Computed values

## cubic Cs2NbSbO6 (Fm-3m)
LDA results
largest normal-mode wavenumber at the simulation cell's Brillouin-zone center: 727.4 1/cm

## rock-salt HfC (Fm-3m), Sc substituting for Hf, 1 in 16
PBE results
substitution energy E_sub: 1.1 eV